gas-phase dissociative electron attachment e⁻ + InMe(OEt) → In(OEt)⁻ + CH3
functional: r²SCAN-D4//ωB97X-D3(BJ)
remark: not checked against measurements
thermodynamic threshold energy at 0 K: 0.32 eV

gas-phase electron-impact dissociative ionization e + RuFCl3 → RuCl3⁺ + F + 2e
functional: CCSD(T)//ωB97X-D3(BJ)
remark: not checked against measurements; some of this molecule's thresholds have a large triples correction; a ground state's spin is unsure
thermodynamic threshold energy at 0 K: 12.69 eV

the gas-phase ion-pair formation e⁻ + TeO2Br → TeO2⁺ + Br⁻ + e⁻
functional: r²SCAN-D4//ωB97X-D3(BJ)
remark: not checked against measurements
thermodynamic threshold energy at 0 K: 8.39 eV

gas-phase dissociative electron attachment e⁻ + AsH2(OtBu) → AsH2⁻ + OtBu
functional: r²SCAN-D4//ωB97X-D3(BJ)
remark: not checked against measurements
thermodynamic threshold energy at 0 K: 1.42 eV